Relaxed structures from a DFT study of an extra H atom in amorphous W64B20N16

They can include metastable forms, forms that only their symmetry keeps from distorting, and reference structures, such as a clean host or a free molecule. Many lattices were held, and may come from another functional. Learned potentials proposed many of the starting structures, and made any amorphous part.

A cell of the glass with one added H atom (22 B, 1 H, 18 N and 70 W atoms), relaxed in r2SCAN:
111
Lattice="11.2352 -0.11 0.1272 -0.1084 11.122 -0.0003 0.1273 0.0018 10.972" pbc="T T T"
W 0.502 0.399 0.066
N 8.304 5.05 0.135
W 8.182 2.923 0.296
N 0.422 9.401 0.318
W 0.31 7.288 0.639
W 4.188 5.669 1.003
W 3.185 0.712 1.132
N 2.655 4.224 1.101
W 10.216 4.678 1.054
B 10.094 1.845 1.171
W 6.147 7.609 1.312
W 9.782 9.576 1.306
W 1.061 2.746 1.422
B 7.608 9.273 1.627
W 5.423 10.286 1.602
W 8.11 0.445 1.66
W 5.915 2.263 1.666
W 7.16 5.01 1.814
W 3.029 7.928 1.941
N 5.412 4.215 2.208
W 1.152 9.939 2.259
W 1.613 5.489 2.425
N 4.799 6.865 2.679
W 8.846 7.452 2.723
N 6.397 0.592 2.788
W 3.672 3.434 2.838
B 10.757 6.088 2.755
B 0.71 7.592 2.853
B 3.276 10.363 2.946
W 10.673 0.465 3.095
W 8.526 2.697 3.087
B 6.911 8.794 3.117
B 8.46 9.809 3.185
N 1.671 3.41 3.354
W 4.754 8.826 3.819
W 4.725 0.852 3.869
W 2.06 1.351 3.877
W 8.919 5.116 3.895
W 10.938 3.302 4.008
W 6.525 6.695 4.003
W 6.038 4.007 4.185
W 10.428 8.952 4.178
W 3.904 5.952 4.256
W 7.682 0.45 4.48
N 1.952 5.692 4.54
W 1.938 8.542 4.487
B 9.756 1.481 4.711
N 7.313 2.497 4.736
W 0.101 6.322 4.824
B 3.299 10.431 4.838
B 4.197 2.862 4.948
N 7.459 5.24 5.275
W 7.537 9.044 5.253
W 2.113 3.851 5.359
W 1.108 10.728 5.582
B 3.697 8.718 5.727
N 9.434 8.791 6.046
W 8.593 6.777 6.069
W 5.213 10.348 6.133
W 9.694 10.811 6.118
W 5.945 2.001 6.207
W 0.121 2.107 6.19
W 8.68 2.507 6.245
W 2.497 6.72 6.396
W 3.33 1.399 6.498
W 5.308 7.492 6.497
W 4.286 4.523 6.653
W 0.025 8.337 6.711
N 10.359 6.331 6.796
W 6.893 4.881 7.246
N 6.605 9.11 7.245
N 2.073 11.045 7.423
N 8.828 3.973 7.488
W 2.752 9.172 7.614
W 7.451 0.079 7.682
W 0.28 5.096 7.699
B 5.078 0.579 7.912
B 9.549 1.156 7.906
N 0.264 3.112 7.935
B 2.486 5.255 8.143
W 0.323 0.123 8.246
W 2.279 3.1 8.297
B 9.3 10.553 8.338
W 7.255 7.34 8.402
N 5.202 4.894 8.498
W 5.063 2.802 8.572
H 10.969 7.716 8.574
W 7.723 2.644 8.747
W 5.13 9.472 8.825
W 4.149 6.685 8.927
W 1.425 7.15 8.961
W 3.178 0.529 9.208
W 9.053 4.994 9.153
N 8.795 8.257 9.264
W 10.574 9.149 9.668
W 11.01 2.866 10.001
B 10.983 5.672 10.013
W 9.31 0.729 10.139
W 6.362 5.306 10.091
B 5.936 7.674 10.134
W 6.08 0.677 10.189
B 1.878 2.077 10.319
W 1.809 4.896 10.366
W 7.68 9.6 10.418
B 6.168 2.948 10.51
W 2.416 9.218 10.457
B 4.284 10.443 10.721
B 2.801 6.985 10.808
W 3.89 2.928 10.879
W 8.832 7.08 10.933
B 4.364 7.982 10.907

A cell of the glass with one added H atom (22 B, 1 H, 18 N and 70 W atoms), relaxed in r2SCAN:
111
Lattice="11.5035 0.0284 0.0141 0.0335 10.9705 -0.273 0.0143 -0.2763 10.9662" pbc="T T T"
W 2.324 0.888 0.081
W 7.211 0.209 0.163
B 0.713 6.949 0.302
W 0.116 9.296 0.468
W 10.035 0.779 0.622
W 4.382 7.913 0.552
W 4.424 4.711 0.837
W 9.914 6.866 0.766
B 2.141 7.604 0.967
W 7.2 2.963 1.083
W 6.96 8.371 1.117
W 7.209 5.635 1.21
W 0.653 2.553 1.258
W 9.726 3.865 1.304
N 5.908 1.427 1.405
B 2.925 3.005 1.376
W 2.556 9.783 1.505
W 5.132 10.586 1.611
W 1.585 5.377 1.742
N 7.311 10.281 1.81
W 9.345 9.663 2.053
B 9.075 5.666 2.335
N 0.04 3.996 2.473
N 9.631 0.687 2.592
B 5.899 4.16 2.56
W 0.312 7.955 2.713
B 5.079 8.549 2.719
W 0.23 0.184 2.765
N 3.375 5.641 2.784
W 5.42 6.318 3.011
W 2.816 1.317 3.054
W 2.973 7.645 3.147
W 6.03 2.082 3.435
W 8.728 7.494 3.425
W 3.773 3.782 3.475
N 4.582 0.617 3.593
W 7.902 4.421 3.637
W 10.788 5.511 3.624
B 1.752 9.678 3.569
W 6.909 9.67 3.71
W 8.791 1.99 3.889
W 0.07 2.723 4.101
W 3.985 9.911 4.34
N 7.241 0.652 4.402
W 1.916 5.673 4.598
N 11.16 0.83 4.741
B 10.678 7.559 4.71
W 10.556 9.792 4.704
N 7.312 7.913 4.848
N 5.069 5.731 4.895
N 4.967 2.841 5.15
W 1.616 0.401 5.358
W 1.477 8.372 5.373
B 0.23 4.457 5.496
W 6.976 5.976 5.523
W 2.096 3.053 5.574
W 9.425 4.195 5.74
N 8.837 2.123 5.936
W 4.135 7.241 5.915
W 6.852 2.934 6.019
W 8.146 0.046 6.131
W 8.918 8.141 6.134
W 4.234 4.5 6.277
W 6.221 8.893 6.322
B 4.793 10.59 6.278
W 11.152 6.349 6.483
N 8.997 6.056 6.599
B 0.453 10.011 6.631
W 10.714 1.057 6.795
H 6.069 1.451 6.793
W 4.2 1.676 6.832
B 10.032 9.938 6.925
W 2.922 9.825 7.138
W 2.227 6.876 7.547
B 0.877 8.6 7.548
W 0.39 3.72 7.635
B 6.025 6.887 7.564
N 7.153 10.338 7.567
B 2.648 3.197 7.782
W 6.851 4.673 7.863
W 1.519 1.24 7.989
W 9.017 2.693 7.962
B 4.385 6.003 8.036
B 9.694 8.795 8.186
N 0.745 5.638 8.254
W 9.026 6.577 8.545
W 5.374 10.725 8.464
W 4.466 8.197 8.691
N 4.837 1.753 8.842
W 7.312 8.631 8.783
W 8.816 0.134 8.885
W 4.526 3.853 8.902
N 10.293 3.941 8.913
W 11.349 10.255 8.88
N 2.012 10.656 8.945
W 11.425 7.371 9.186
W 6.828 2.173 9.256
W 10.989 2.094 9.779
W 5.979 6.231 9.803
W 2.166 8.82 9.784
W 8.555 4.387 10.037
W 2.201 3.269 10.13
W 2.854 5.97 10.072
W 0.061 4.785 10.245
B 8.731 1.944 10.448
B 6.278 4.018 10.394
W 9.316 8.848 10.392
B 5.742 9.219 10.386
B 8.041 6.828 10.537
B 4.09 9.751 10.56
W 4.619 1.815 10.908

A cell of the glass with one added H atom (22 B, 1 H, 18 N and 70 W atoms), relaxed in r2SCAN:
111
Lattice="11.411 -0.1026 -0.0282 -0.1037 10.9608 -0.0162 -0.029 -0.0163 11.1106" pbc="T T T"
W 4.37 5.993 0.004
W 1.253 1.162 0.156
B 6.625 10.601 0.206
W 10.497 2.841 0.482
N 2.566 5.054 0.61
W 5.254 9.015 0.565
W 8.145 8.617 0.676
W 3.263 3.15 0.812
B 10.408 0.671 0.903
B 1.238 9.707 0.946
W 9.379 5.609 1.125
N 7.498 4.799 1.378
W 10.925 7.795 1.427
B 1 3.009 1.518
B -0.086 10.549 1.532
W 2.759 8.18 1.553
W 5.602 4.053 1.721
W 0.66 5.399 1.718
W 6.667 6.641 1.695
H 4.17 6.847 1.744
W 3.161 -0.013 1.905
N 6.678 2.27 1.904
W 8.658 1.832 2.099
W 5.887 0.351 2.167
B 2.033 1.94 2.367
W 9.278 10.162 2.432
B 10.213 3.787 2.463
W 3.156 5.53 2.608
B 8.925 7.246 2.658
B 4.484 9.368 2.7
W 11.318 1.286 3.036
W 8.094 4.648 3.335
W 6.72 8.995 3.27
W 0.802 9.645 3.253
W 3.908 2.663 3.386
N 5.944 7.081 3.586
B 7.676 0.22 3.683
B 2.963 9.513 3.688
W 1.075 3.665 3.793
W 10.585 5.568 3.924
W 6.484 2.313 3.999
W 1.595 7.317 4.017
B 9.331 0.686 4.207
N 3.136 4.378 4.212
W 5.308 5.195 4.24
W 10.204 8.147 4.268
W 2.233 0.884 4.429
W 9.576 2.9 4.53
W 4.308 7.886 4.48
W 4.68 10.907 4.477
W 7.674 6.795 4.796
W 8.398 9.776 5.239
N 0.095 7.003 5.365
W 10.96 10.643 5.476
N 5.963 1.066 5.646
B 11.125 4.129 5.586
N 2.636 7.656 5.757
W 7.103 4.051 5.915
N 9.057 7.873 5.932
W 2.716 3.562 6.003
W 7.921 1.237 6.054
W 2.53 9.738 6.054
W 0.526 2.128 6.24
B 4.818 4.504 6.353
N 2.035 5.323 6.598
W 5.511 9.212 6.631
B 2.644 1.263 6.728
W 4.935 2.304 6.821
W 10.097 6.201 6.781
B 3.732 7.587 6.77
N 0.662 9.382 6.753
W 5.642 6.526 6.87
W 9.551 3.481 7.058
N 7.287 10.222 7.122
W 1.33 7.072 7.199
W 7.974 8.195 7.571
N 8.925 1.747 7.796
B 5.723 4.371 7.821
W 0.607 4.457 7.782
W 7.791 5.505 8.002
W 10.661 8.646 8.024
W 3.761 10.907 8.045
W 9.078 10.708 8.14
W 0.914 0.075 8.229
W 3.406 5.225 8.161
W 7.277 2.745 8.56
W 2.408 2.432 8.773
B 5.421 1.404 8.86
W 10.759 1.928 8.994
N 1.568 5.947 8.965
W 4.211 7.936 8.981
B 5.447 5.723 9.065
W 6.274 10.084 9.184
N 0.673 9.382 9.325
N 2.389 0.556 9.539
W 9.756 4.467 9.575
B 8.477 9.126 9.614
W 4.72 3.526 9.745
W 9.491 7.058 9.827
N 4.271 9.734 9.833
W 6.679 7.407 9.859
W 1.074 7.659 10.174
W 1.115 4.301 10.344
B 8.487 2.803 10.536
W 7.079 4.738 10.519
W 10.604 9.799 10.589
W 8.605 0.455 10.673
W 4.121 0.601 10.672
N 2.964 7.485 10.725
B 11.091 5.939 10.865
W 6.382 1.94 11.005
